Q: What does r²SCAN-D4//ωB97X-D3(BJ) give for the gas-phase dissociative ionization e⁻ + Y(SH) → Y⁺ + SH + 2 e⁻ (remark: not checked against measurements; a ground state's spin is unsure)?
A: The thermochemical threshold E_th(0 K) is 9.78 eV.

Task: estimate the r²SCAN-D4//ωB97X-D3(BJ) result for the gas-phase ion-pair formation e⁻ + SnH2Br → SnH2⁺ (as loosely held pieces) + Br⁻ + e⁻ (remark: not checked against measurements).
Answer: thermochemical threshold E_th(0 K) 7.04 eV

Q: What does CCSD(T)//ωB97X-D3(BJ) give for the gas-phase dissociative ionization e⁻ + MeNHNH2 → NHMe⁺ (rearranged) + NH2 + 2 e⁻ (parent molecule: methylhydrazine)?
A: The thermochemical threshold E_th(0 K) is 8.61 eV.

Q: What does ωB97M-V//ωB97X-D3(BJ) give for the gas-phase ion-pair formation e⁻ + SiH3O → Si(O)H2⁺ + H⁻ + e⁻ (parent molecule: siloxy radical) (remark: not checked against measurements)?
A: The thermochemical threshold E_th(0 K) is 10.95 eV.

Q: What does PBE0-D3(BJ)//ωB97X-D3(BJ) give for the gas-phase dissociative electron attachment e⁻ + GeMe3(vinyl) → GeMe3⁻ + C2H3 (remark: not checked against measurements)?
A: The thermochemical threshold E_th(0 K) is 2.57 eV.

Q: What does r²SCAN-D4//ωB97X-D3(BJ) give for electron-impact cracking of HfF2(NH3) gas to HfF(NH3)⁺ + F + 2e⁻ (remark: not checked against measurements; the spin-orbit correction may lower a closed shell slightly too much)?
A: The thermochemical threshold E_th(0 K) is 12.64 eV.

Task: estimate the B2GP-PLYP-D3(BJ)//ωB97X-D3(BJ) result for the gas-phase dissociative ionization e⁻ + RhCp(C2H4)(CO) → Rh(C2H4)(CO)⁺ + Cp + 2 e⁻ (remark: not checked against measurements; a ground state's spin is unsure).
Answer: thermochemical threshold E_th(0 K) 11.29 eV

Task: estimate the ωB97M-V//ωB97X-D3(BJ) result for dissociative electron attachment to gas-phase Sn(SiH3) giving Sn⁻ + SiH3 (remark: not checked against measurements).
Answer: thermochemical threshold E_th(0 K) 1.07 eV

Task: estimate the r²SCAN-D4//ωB97X-D3(BJ) result for the gas-phase dissociative ionization e⁻ + Mo(SiMe3)F5 → Mo(SiMe3)F4 + F⁺ + 2 e⁻ (remark: not checked against measurements; the neutral has a lower form).
Answer: thermochemical threshold E_th(0 K) 21.50 eV

Task: estimate the ωB97M-V//ωB97X-D3(BJ) result for the CO⁺ + CoF(CO) + 2e⁻ fragmentation channel of gas-phase CoF(CO)2 under electron impact (remark: not checked against measurements).
Answer: thermochemical threshold E_th(0 K) 14.97 eV

Task: estimate the PBE0-D3(BJ)//ωB97X-D3(BJ) result for the gas-phase dissociative ionization e⁻ + ZnEtBr → ZnEt⁺ + Br + 2 e⁻ (remark: not checked against measurements).
Answer: thermochemical threshold E_th(0 K) 11.03 eV

Q: What does CCSD(T)//ωB97X-D3(BJ) give for the EI fragmentation CrI + e⁻ → I⁺ + Cr + 2e⁻ in the gas phase (remark: not checked against measurements; includes a large, rough spin-orbit shift)?
A: The thermochemical threshold E_th(0 K) is 12.90 eV.